When the reaction HfCp(OMe)3 → C8H13HfO3* + H* (by C-H scission; HfCp(OMe)3 = (cyclopentadienyl)trimethoxohafnium) at a full inhibitor layer of acetylacetone (enol) (bound by Hacac → C5H7O2* + ½ H2; 2.7 per nm²) on clean (110) surface of tungsten (1.48 nm² cell) is calculated with r2SCAN+rVV10, the Bader charge of the reacting C atom at the transition state is 0.40 e and the Bader charge of the reacting H atom at the transition state is -0.16 e.
When the reaction thiophene → C4H3S* + H* (by C-H scission) on clean (111) surface of copper (0.88 nm² cell) is calculated with r2SCAN+rVV10, the Bader charge of the reacting C atom at the transition state is -0.43 e and the Bader charge of the reacting H atom at the transition state is -0.04 e.